DFT results

Within DFT-PBEsol, NbO-type tungsten mononitride is found to have an electronic density of states near the Fermi level (within about 0.2 eV) of 0.285 states/eV per atom, a G_Hill of 238.4 GPa, a polycrystalline Young's modulus (Hill) of 590.2 GPa, an elastic stiffness c11 of 856.1 GPa, an elastic stiffness c12 of 134.7 GPa and an elastic stiffness c44 of 179.7 GPa. When WN (phase not stated) is measured, the Young's modulus is 390 GPa (single crystal).

Within rev-vdW-DF2, HfZrS2Se2 [C2/m, #12] (in the unit cell of HfVS2Se2) is found to have an electronic density of states near the Fermi level (within about 0.2 eV) of 0.084 states/eV per atom.

Within DFT-HSE06, CuAuIn intermetallic [Imma, #74] is found to have an electronic density of states near the Fermi level (within about 0.2 eV) of 0.246 states/eV per atom.

CaCo2Si2 (calcium cobalt silicide) [I4/mmm, #139] (in the unit cell of CaAg2Si2) was studied in DFT-r2SCAN, where its electronic density of states near the Fermi level (within about 0.2 eV) equals 0.507 states/eV per atom, its degree of spin polarisation around E_F equals -0.55 %, its largest atomic spin magnetic moment equals 0.868 μ_B, its direction-averaged ω_p equals 4.458 eV, its free-carrier plasma energy in the ab plane equals 4.873 eV and its free-carrier plasma energy in the c direction equals 3.485 eV.